magnesium tetraphosphide (P41212, tetragonal) by r²SCAN → avg. Bader vol. (Mg) 6.2 Å³, avg. Bader vol. (P) 23.1 Å³
BaCaTiO4 (P21/m, monoclinic) by r²SCAN → avg. Bader vol. (Ba) 25.8 Å³, avg. Bader vol. (Ca) 12.4 Å³, avg. Bader vol. (Ti) 8.0 Å³, avg. Bader vol. (O) 17.9 Å³
MgHfZr2 (R-3m, rhombohedral) by r²SCAN → avg. Bader vol. (Mg) 12.3 Å³, avg. Bader vol. (Hf) 21.8 Å³, avg. Bader vol. (Zr) 29.0 Å³
Ca3Tm2UN6 (C2/m, monoclinic) by r²SCAN → avg. Bader vol. (Ca) 12.2 Å³, avg. Bader vol. (Tm) 12.9 Å³, avg. Bader vol. (U) 15.0 Å³, avg. Bader vol. (N) 15.8 Å³
Mn3Ni7Ge2 (I4/mmm, tetragonal) by r²SCAN → avg. Bader vol. (Mn) 10.2 Å³, avg. Bader vol. (Ni) 11.8 Å³, avg. Bader vol. (Ge) 13.9 Å³
Cs4WF10 (I4, tetragonal) by r²SCAN → avg. Bader vol. (Cs) 37.3 Å³, avg. Bader vol. (W) 7.7 Å³, avg. Bader vol. (F) 15.8 Å³
Sc2TiPd9 (P4/mmm, tetragonal) by r²SCAN → avg. Bader vol. (Sc) 9.9 Å³, avg. Bader vol. (Ti) 9.6 Å³, avg. Bader vol. (Pd) 17.2 Å³
HfZrTiPd4As4 (Pm) by r²SCAN → avg. Bader vol. (Hf) 13.7 Å³, avg. Bader vol. (Zr) 13.8 Å³, avg. Bader vol. (Ti) 10.7 Å³, avg. Bader vol. (Pd) 18.0 Å³, avg. Bader vol. (As) 20.7 Å³
PdCrTiO6 (P42nm) by r²SCAN → avg. Bader vol. (Pd) 10.8 Å³, avg. Bader vol. (Cr) 6.8 Å³, avg. Bader vol. (Ti) 6.8 Å³, avg. Bader vol. (O) 11.2 Å³
RbNaMoF6 (P-31c, trigonal) by r2SCAN+U → avg. Bader vol. (Rb) 27.3 Å³, avg. Bader vol. (Na) 8.4 Å³, avg. Bader vol. (Mo) 10.5 Å³, avg. Bader vol. (F) 17.5 Å³
MgNiIrIn (F-43m, cubic) by r²SCAN → avg. Bader vol. (Mg) 5.2 Å³, avg. Bader vol. (Ni) 15.1 Å³, avg. Bader vol. (Ir) 25.0 Å³, avg. Bader vol. (In) 15.7 Å³
Sr2Ti2O5 (C2/m, monoclinic) by r2SCAN+U → avg. Bader vol. (Sr) 16.5 Å³, avg. Bader vol. (Ti) 10.9 Å³, avg. Bader vol. (O) 13.5 Å³
Ag2Zn5 (C2/m) by r²SCAN → avg. Bader vol. (Ag) 17.7 Å³, avg. Bader vol. (Zn) 13.7 Å³
C11H14N4O9Zn (P-1) by r2SCAN+rVV10 → avg. Bader vol. (Zn) 10.4 Å³, avg. Bader vol. (C) 8.1 Å³, avg. Bader vol. (O) 17.1 Å³, avg. Bader vol. (N) 14.9 Å³, avg. Bader vol. (H) 3.1 Å³
Sc5Zr4 (I4/mmm, tetragonal) by r²SCAN → avg. Bader vol. (Sc) 17.2 Å³, avg. Bader vol. (Zr) 32.4 Å³
Ru2NbSn (I4/mmm) by r²SCAN → avg. Bader vol. (Ru) 17.7 Å³, avg. Bader vol. (Nb) 13.2 Å³, avg. Bader vol. (Sn) 15.9 Å³